Computed values

r2SCAN gives La₅Al₅Sn (space group P6̄m2) an average Bader charge of La of 1.07 e, an average Bader charge of Al of -0.71 e and an average Bader charge of Sn of -1.81 e.
r2SCAN gives La₄FeGe (space group P1̄) a Ge 4s PDOS per atom integrated over occupied states of 1.4, a centroid of the occupied Ge 4s PDOS (EF = 0) of -7.91 eV, a Ge 4p PDOS per atom integrated over occupied states of 2.9 and a centroid of the occupied Ge 4p PDOS (EF = 0) of -1.78 eV.
r2SCAN gives Ni2GeP (space group Pnma) an Im ε_inter at ħω = 3 eV of 13 and an Im ε_inter at ħω = 5 eV of 11.
r2SCAN predicts that Sr₂Au₂AsP (space group P6̄m2) has a 11 component of the elastic stiffness tensor in Voigt notation of 153 GPa, a 12 component of the elastic stiffness tensor in Voigt notation of 62.8 GPa, a 13 component of the elastic stiffness tensor in Voigt notation of 28.3 GPa, a 33 component of the elastic stiffness tensor in Voigt notation of 89.5 GPa and a 44 component of the elastic stiffness tensor in Voigt notation of 31.0 GPa.
r2SCAN+rVV10 predicts that Ba₇AgSb₂O₂ (space group I4/mmm) has a density of states at the Fermi level of 0.16 per eV per atom.
r2SCAN+U gives NiSbO₂ (space group R3̄m) a plasma frequency ωp of 4.08 eV, a Fermi-surface rms average of vF of 6.44 ×10⁵ m/s, a product of resistivity and mean free path of 21.3 ×10⁻¹⁶ Ω m², a ħω_p,min of 2.19 eV, a max. plasma freq. of 4.75 eV and a ρλ product along the best axis of 16.2 ×10⁻¹⁶ Ω m².
r2SCAN gives Sr2AuGeSi2 (space group Fmmm) a volume-normalised absorption cross-section of a small spherical particle in water over 400–700 nm of 11 μm²/μm³ and a volume-normalised absorption cross-section of a small spherical particle in water over 700–1350 nm of 5.8 μm²/μm³.
r2SCAN gives MgNiPt₂ (space group P4/mmm) a volume-normalised absorption cross-section of a small spherical particle in water over 400–700 nm of 16 μm²/μm³ and a volume-normalised absorption cross-section of a small spherical particle in water over 700–1350 nm of 3.4 μm²/μm³.
r2SCAN+rVV10 shifted to the HSE06 gap gives GaZrBr7 (space group Pc) a refractive index extrapolated to infinite wavelength of 1.90, a high-frequency dielectric constant ε∞ of 3.60, a real part of the complex refractive index at 589 nm of 1.96, a Δn (long-wavelength limit) of 0.051, a birefringence at a wavelength of 589 nm of 0.067 and an Abbe number of 18.
r2SCAN predicts that Ba3CaMg4 (space group P4/mmm) has a bare Drude plasma energy of 3.57 eV, an unscreened plasma energy (minimum over polarisation directions) of 3.17 eV, a lowest plasmon energy of 8.48 eV, a plasmonic figure of merit −ε′/ε″ at 633 nm of 0.26, a solar absorptance of an opaque sample of 39 % and a VLT (10 nm film) of 36 %.
r2SCAN shifted to the HSE06 gap gives AgInCr₄Se₈ (space group F4̄3m) a refractive index extrapolated to infinite wavelength of 3.17, a high-frequency dielectric constant ε∞ of 10.1, a real part of the complex refractive index at 589 nm of 3.77, a photon energy at which the direct absorption coefficient reaches 1 μm⁻¹ of 1.49 eV, a calculated E_onset − Eg of 0.82 eV and a photon energy at which the direct absorption coefficient reaches 10 μm⁻¹ of 1.86 eV.
r2SCAN gives Ca5In2Ga2 (space group Cmce) a spectral position of the reflectivity minimum of 700 nm and a R at the reflectance dip of 51 %.
r2SCAN gives La₃RhAu (space group Cmcm) a Rh-site Vzz of 1.90 ×10²¹ V/m² and a rhodium electric field gradient (EFG) asymmetry parameter of 0.38.
r2SCAN predicts that CaHg(SO₄)₂ (space group P3̄m1) has a r²SCAN energy gap without spin-orbit interaction of 2.96 eV.
r2SCAN gives Zr₂Rh₁₂P₇ (space group P3̄) a formation energy per atom of -0.93 eV atom⁻¹.
r2SCAN+rVV10 shifted to the HSE06 gap gives AgXeF₉ (space group I4/m) a refractive index extrapolated to infinite wavelength of 1.75, a high-frequency dielectric constant ε∞ of 3.08, a real part of the complex refractive index at 589 nm of 1.80, a Δn (long-wavelength limit) of 0.021, a birefringence at a wavelength of 589 nm of 0.030 and an Abbe number of 24.
r2SCAN gives Ca4Au3Sn (space group Pmm2) a density of states at the Fermi level of 0.49 per eV per atom.
r2SCAN predicts that Sr₂NiAgN (space group P4/mmm) has a Ni 3d PDOS per atom integrated over occupied states of 8.7, a centroid of the occupied Ni 3d PDOS (EF = 0) of -2.20 eV, an Ag 4d PDOS per atom integrated over occupied states of 9.9, a centroid of the occupied Ag 4d PDOS (EF = 0) of -5.32 eV, a N 2p PDOS per atom integrated over occupied states of 4.5 and a centroid of the occupied N 2p PDOS (EF = 0) of -3.89 eV.
r2SCAN predicts that Rh₆PtSn (space group C2/m) has a 46 component of the elastic stiffness tensor in Voigt notation of 1.2 GPa.
r2SCAN predicts that AgIn₆Sn (space group P1̄) has a Sn 5s PDOS per atom integrated over occupied states of 1.4, a centroid of the occupied Sn 5s PDOS (EF = 0) of -7.07 eV, a Sn 5p PDOS per atom integrated over occupied states of 2.6 and a centroid of the occupied Sn 5p PDOS (EF = 0) of -3.19 eV.
HSE06 predicts that Tl₂HgUBr₈ (space group P2/m) has a maximum absolute local magnetic moment on U (atomic-sphere integration) of 1.93 μ_B.
r2SCAN gives ZrCuAl₂ (space group P4/mmm) a real part of the relative permittivity at 633 nm of 3.2 and an ε2 at 633 nm of 14.
r2SCAN gives Sc2Pd3Zn4 (space group C2/m) a cell volume per atom of 15.6 A^3/atom.
r2SCAN gives La₃Co₄Ga₄ (space group I4̄3m) (remark: metallic, and in good metals electrons carry most of the heat) a ratio of bulk to shear moduli (K/G) of 1.88, a longitudinal speed of sound of 4.28 km/s, a transverse sound velocity of 2.39 km/s, an average sound velocity of 2.66 km/s, a T_Debye of 296 K and a minimum lattice thermal conductivity of 0.70 W m⁻¹ K⁻¹.
r2SCAN+rVV10 predicts that the 121Sb Mössbauer spectrum of Fr₄MnSb₂Cl₁₂ (space group R3̄m) has a Sb IS vs. InSb of -9.23 mm/s, a Sb Mössbauer quadrupole coupling constant e²qQ of 3.83 mm/s, a Sb-site Vzz of -8.74 ×10²¹ V/m² and an antimony electric field gradient (EFG) asymmetry parameter of 0.02.
r2SCAN+U+rVV10 shifted to the HSE06 gap gives Fr₃Mn₂Br₇ (space group I4/mmm) a no(589 nm) of 1.89 and an index of refraction for c-polarized light (589 nm) of 1.88.
r2SCAN gives SrNiRhAl₅ (space group Imm2) a 11 component of the elastic stiffness tensor in Voigt notation of 139 GPa, a 12 component of the elastic stiffness tensor in Voigt notation of 55.4 GPa, a 13 component of the elastic stiffness tensor in Voigt notation of 40.1 GPa, a 22 component of the elastic stiffness tensor in Voigt notation of 170 GPa, a 23 component of the elastic stiffness tensor in Voigt notation of 58.8 GPa and a 33 component of the elastic stiffness tensor in Voigt notation of 118 GPa.
r2SCAN predicts that SrMgInAl₂ (space group Imm2) has a resistivity–mean free path product along the worst axis of 49.8 ×10⁻¹⁶ Ω m².
r2SCAN predicts that YScMn₂Ge₂C (space group Cm) has a mean Y Bader volume of 14.8 Å³, a mean Sc Bader volume of 11.5 Å³, a mean Mn Bader volume of 13.0 Å³, a mean Ge Bader volume of 23.4 Å³ and a mean C Bader volume of 15.1 Å³.
r2SCAN gives Fe₆Rh₅Pd (space group Immm) a formation energy per atom of -0.19 eV atom⁻¹.
r2SCAN gives GdPaRh₂ (space group P2₁/m) a formation energy per atom of -0.88 eV atom⁻¹.
r2SCAN gives Pt3Sn2Sb (space group Cmcm) a partial DOS of Pt 5d states at EF per eV and Pt atom of 0.27, a partial DOS of Sn 5s states at EF per eV and Sn atom of 0.094, a partial DOS of Sn 5p states at EF per eV and Sn atom of 0.36, a partial DOS of Sb 5s states at EF per eV and Sb atom of 0.072 and a partial DOS of Sb 5p states at EF per eV and Sb atom of 0.36.